* V_O+H complex in a-GaZnO with Ga:Zn = 1:1, averaged over sites, Fermi level at EC, chemical potentials from ½O₂ and ½H₂: DD-PBE0 (remark: a learned potential made the glass; not checked against measurements; some of its traps are shallow in r2SCAN, and may ionise in a larger cell) formation energy at charge -1 3.81 eV
* STHs (O-O peroxide defect, q = +2) in a-Ga-Zn-O (Ga/Zn = 1/2), within a few Å of an O site at the valence band maximum, originally coordinated to three Zn atoms at 1.81, 1.89 and 1.89 Å, Fermi level at the CBM, referenced to the defect-free film: HSE (remark: a learned potential made the glass; not checked against measurements, and a related check on crystals missed; one site in one model) formation energy at charge +2 4.03 eV
* substitutional N at the O site in amorphous Ga₂O₃, at an O site with original Ga–O bond lengths of 1.86, 1.86 and 1.91 Å, EF at the CBM, referenced to ½N₂ and ½O₂: DD-PBE0 (remark: a learned potential made the glass; not checked against measurements, and a related check on crystals missed; one site in one model) formation energy at charge -1 2.65 eV
* H interstitial near the interface of SiO₂ and Si₀.₅Ge₀.₅(001) strained to Si, 2.1 Å into the Si0.5Ge0.5 from interface 1, bonded to 2 Si at charge +1, bonded to 1 Si at charge -1, Fermi level at the VBM of Si0.5Ge0.5, against H2 molecules: r²SCAN (remark: one site in one model; includes a wider rearrangement of the stack; not checked against measurements) formation energy of the defect with charge q = 0 1.36 eV
* V_O in amorphous In-Ga-Zn-O (In:Ga:Zn = 5:1:3 at. ratio), average over 3 sites with 3 In + 1 Zn around the O site, EF at the CBM, relative to ½O₂: HSE (remark: a learned potential made the glass; not checked against measurements) formation energy at charge +2 2.65 eV
* interstitial O in amorphous In-Ga-Zn oxide (In:Ga:Zn = 2:1:1), at a site where it rests at charge 0 as a peroxide ion, with O bonded to Zn at 2.09 Å, Zn at 2.13 Å, In at 2.36 Å, and O bonded to Ga at 1.95 Å, Zn at 2.08 Å, In at 2.36 Å, Fermi level at the conduction band minimum, against ½O2: HSE06 (relaxed in HSE06) (remark: a learned potential made the glass; not checked against measurements, and a related check on crystals missed; one site in one model; includes a lasting rearrangement of the glass) formation energy at charge -2 -1.09 eV
* Ru(cyclo[C(CH2CH2)CHCHCHCH]) adsorbed on Ru(10-11): r²SCAN+rVV10//rev-vdW-DF2 (remark: the same calculation in rev-vdW-DF2 missed its lab check) formation energy relative to Ru(s), CH₄(g) and H₂(g) 6.24 eV
* fluorine interstitial (F_i) in a-In-Ga-Zn-O with In:Ga:Zn = 1:3:2, site where it relaxes to a fluoride ion in charge state -1, d(F–In) = 2.12, 2.39 Å, d(F–Zn) = 2.35 Å, EF = E_CBM, μ_F = ½E(F₂): r²SCAN (remark: a learned potential made the glass; not checked against measurements; one site in one model) formation energy at charge -1 -3.43 eV
* Ga on As's site near the interface of pseudomorphic Al0.25Ga0.75As on GaAs(001), 4.9 Å into the Al0.25Ga0.75As from interface 1, at a site bonded to 1 Al + 3 Ga, Fermi level at the VBM of GaAs, against α-Ga and grey As: HSE (remark: one site in one model; a hybrid's energy for a metal is a doubtful reference; not checked against measurements) formation energy of the defect with charge q = +1 2.91 eV, formation energy of the defect with charge q = 0 2.91 eV, formation energy of the defect with charge q = -1 3.30 eV, formation energy of the defect with charge q = -2 4.05 eV
* SiCl2SiCl3 adsorbed on Si-terminated tetragonal MoSi2(112) precovered with 3.2 CH per nm², 1.24 nm² cell: rev-vdW-DF2 (remark: this method missed its lab check on clean surfaces) formation energy (gas-phase references: HCl, SiH₄, H₂) -5.54 eV, ΔΔE_ads vs. clean surface (positive = weaker binding) -0.20 eV
* adsorbed MoH(CO) on Mo(110): r²SCAN+rVV10//rev-vdW-DF2 (remark: the same calculation in rev-vdW-DF2 missed its lab check) formation energy w.r.t. Mo(s) + CH₄(g) + H₂O(g) + H₂(g) 0.89 eV
* adsorbed CH₃C(CH₂)(CH₃)N on W(110): optB88-vdW//rev-vdW-DF2 (remark: the same calculation in rev-vdW-DF2 missed its lab check) formation energy (gas-phase references: CH₄, NH₃, H₂) 0.99 eV
* Al(CH₃)Cl on Al-terminated Al₃Ti(110): optB88-vdW//rev-vdW-DF2 (remark: the same calculation in rev-vdW-DF2 missed its lab check) formation energy w.r.t. Al(s) + CH₄(g) + HCl(g) + H₂(g) -1.81 eV
* oxygen interstitial in low-density a-InGaZnO₄ with a density of 5.53 g cm⁻³, at a site where it rests at charge 0 as a peroxide ion, with O bonded to Ga at 1.91 Å, Zn at 2.02 Å, and O bonded to Zn at 1.90 Å, In at 2.20 Å, Fermi level at the conduction band minimum, against ½O2: HSE (remark: a learned potential made the glass; not checked against measurements, and a related check on crystals missed; one site in one model) formation energy at charge 0 1.13 eV, formation energy at charge -2 -1.31 eV
* oxygen interstitial (O_i) in a-In-Ga-Zn-O with In:Ga:Zn = 1:1:4, mean over 3 sites with 1 In + 3 Zn around the defect's anion, Fermi level at the conduction band minimum, against ½O2: HSE (remark: a learned potential made the glass; not checked against measurements, and a related check on crystals missed) formation energy at charge -2 -1.26 eV
* SiClCH₃ adsorbate on IrSi(011) with Si termination, indexed with axes b < a < c: optB88-vdW//rev-vdW-DF2 (remark: the same calculation in rev-vdW-DF2 missed its lab check; some starts fell apart, so it may be short-lived) formation energy w.r.t. CH₄(g) + SiH₄(g) + HCl(g) + H₂(g) -2.21 eV
* c-CCCH₂CH₂CCCH₂CH/Rh(211): RPBE//rev-vdW-DF2 (remark: the same calculation in rev-vdW-DF2 missed its lab check) ΔE_form (ref. CH₄(g) and H₂(g)) 10.30 eV
* F on O's site in amorphous In-Ga-Zn oxide (In:Ga:Zn = 2:1:3), at an O site originally bonded to In at 2.15 Å, In at 2.18 Å, In at 2.22 Å, In at 2.28 Å, Fermi level at the conduction band minimum, against ½F2 and ½O2: HISS (remark: a learned potential made the glass; not checked against measurements; one site in one model) formation energy at charge +1 -1.09 eV
* Ti(NH3)Cl3 adsorbed on N/Ti-terminated TiN(100): optB88-vdW//rev-vdW-DF2 (remark: the same calculation in rev-vdW-DF2 missed its lab check) formation energy w.r.t. Ti(s) + HCl(g) + NH₃(g) + H₂(g) -7.52 eV
* adsorbed CCHC on Co(0001): rev-vdW-DF2 (remark: this method missed its lab check) ΔE_form (ref. CH₄(g) and H₂(g)) 4.09 eV
* Mo(HBr)(NH)Br on β-Mo₂N(001) with both Mo and N atoms in the terminating layer: optB88-vdW//rev-vdW-DF2 (remark: the same calculation in rev-vdW-DF2 missed its lab check; the program warned about an electronic state) formation energy w.r.t. Mo(s) + HBr(g) + NH₃(g) + H₂(g) -2.37 eV
* CH₃C(CH₃)NCHCH on Si-terminated NiSi₂(111): rev-vdW-DF2 (remark: this method missed its lab check) formation energy (gas-phase references: CH₄, NH₃, H₂) 4.83 eV
* H_i point defect near the interface of a-Hf₀.₅Zr₀.₅O₂ on a-SiO₂, depth of 1.3 Å in amorphous SiO₂ from interface 1, 1 O neighbor(s) in charge state +1, 1 Si neighbor(s) in charge state -1, EF = E_VBM of a-Hf₀.₅Zr₀.₅O₂, referenced to molecular H₂: HISS (remark: one site in one model; the H stays a proton, with its electrons on the stack's own atoms; not checked against measurements) formation energy of the defect with charge q = 0 1.93 eV
* interstitial H in the Si₃N₄/Si(001) interface region, 8.5 Å into the Si from interface 1, bonded to 2 Si at charge +1, bonded to 1 Si at charge -1, Fermi level at the VBM of Si, against H2 molecules: HSE (remark: one site in one model; not checked against measurements) formation energy of the defect with charge q = +1 0.74 eV, formation energy of the defect with charge q = 0 1.71 eV, formation energy of the defect with charge q = -1 2.46 eV
* near-interface V_As at the cation-terminated In₀.₅Ga₀.₅As(001)/Al₂O₃ interface, 4.8 Å into the In0.5Ga0.5As from interface 2, the lower cation-terminated (001) face of In0.5Ga0.5As against Al2O3, at a site bonded to 2 Ga + 2 In, Fermi level at the VBM of In0.5Ga0.5As, against grey As: HISS (remark: one site in one model; the defect moves or rebonds away from this site; not converged with the cell's size; not checked against measurements) formation energy of the defect with charge q = -3 6.83 eV
* SiClI adsorbed on Si-terminated ZrSi2(021) (axes c < a < b): RPBE//rev-vdW-DF2 (remark: the same calculation in rev-vdW-DF2 missed its lab check) formation energy w.r.t. HCl(g) + SiH₄(g) + HI(g) + H₂(g) -1.73 eV
* Ta vacancy in amorphous Ta₃₉Al₁₄N₄₇, mean value over the sites sampled: RPBE on r²SCAN geometries (remark: not checked against measurements; a learned potential made the glass; sites were chosen for an easy hop of the host's atom) vacancy formation energy relative to bulk Ta 2.17 eV
* interstitial H atom near the interface of Al₀.₅Ga₀.₅N strained in-plane to GaN(0001), 2.4 Å into the Al0.5Ga0.5N from interface 1, the Ga face, (0001), of GaN against Al0.5Ga0.5N, bonded to 1 N at charge +1, bonded to 2 Al + 1 Ga at charge -1, Fermi level at the VBM of GaN, against H2 molecules: HISS (remark: one site in one model; not checked against measurements) formation energy of the defect with charge q = 0 3.10 eV, formation energy of the defect with charge q = -1 5.37 eV
* NH₂ on NH-precovered Ir(111) (7.8 NH/nm²), lateral cell area: 1.03 nm²: RPBE//rev-vdW-DF2 (remark: the same calculation in rev-vdW-DF2 missed its lab check on clean surfaces) ΔE_form (ref. NH₃(g) and H₂(g)) 0.77 eV, ΔΔE_ads vs. clean surface (positive = weaker binding) 0.69 eV
* CH adsorbed on Si-terminated C54-TiSi2(111): r²SCAN+rVV10//rev-vdW-DF2 (remark: the same calculation in rev-vdW-DF2 missed its lab check) ΔE_form (ref. CH₄(g) and H₂(g)) 1.23 eV
* amorphous indium gallium oxide (1:1 In:Ga) with one O replaced by N, relative to half a molecule each of N₂ and O₂, electron chemical potential at the CBM, O site with original nearest neighbours Ga at 1.84, 1.85 Å and In at 2.18 Å: HSE (remark: a learned potential made the glass; not checked against measurements, and a related check on crystals missed; a single hole may be bound too weakly; one site in one model) formation energy at charge 0 4.69 eV
* BC adsorbate on PtSi(011) with Si termination, indexed with axes b < a < c: RPBE//rev-vdW-DF2 (remark: the same calculation in rev-vdW-DF2 missed its lab check; the surface itself rearranges) formation energy (gas-phase references: BH₃, CH₄, H₂) 2.85 eV